With r2SCAN+rVV10, we obtain for the band of the bend of OH bonded to Si (mixed with the Si-O stretch of OH bonded to Si; motion of the slab's own bonds; one mode per cell) at the reacting site after the step O-H* + SiCl4 → O-SiCl3* + HCl on amorphous SiO2 with 4.1 OH per nm² (1.5 nm² cell) (remark: such values missed their lab check in r2SCAN+rVV10; one small patch, and a learned potential made the glass; the product may have lower forms; less sure, as it couples to atoms that were held) a harmonic frequency ω of 950 cm⁻¹. With rev-vdW-DF2, we obtain for the band of the umbrella of CH3 bonded to N (4 modes per cell) at the reacting site after the step Hf(NEtMe)4 → Hf(NEtMe)3* + NEtMe* on bare Si(100), with buckled dimers (p(2×2)) (1.2 nm² cell) (remark: the product may have lower forms) an intensity-weighted band centre (harmonic) of 1374 cm⁻¹. With DFT (PBEsol), we obtain for the band of the bend of OH bonded to three Al (the higher in wavenumber of 2 such; 7 modes per cell) on chlorinated α-Al2O3(0001), with 5.1 terminal Cl and 5.1 bridging OH per nm² (simulation cell of 1.4 nm²) (remark: such values missed their lab check in r2SCAN+rVV10) an intensity-weighted band centre (harmonic) of 1034 cm⁻¹. With r2SCAN+rVV10, we obtain for the band of the rock of CH3 bonded to Si (the 3rd highest in wavenumber of 4 such; one mode per cell) at the reacting site after the step N-H* + SiMe3(NMe2) → N-SiMe2(NMe2)* + CH4 on β-Si$_3$N$_4$(0001) with 6.0 NH$_2$/nm² and 6.0 NH/nm² (simulation cell of 1.5 nm²) (remark: such values missed their lab check in r2SCAN+rVV10; the product may have lower forms) a harmonic frequency ω of 749 cm⁻¹ and a harmonic frequency with H replaced by D of 575 cm⁻¹.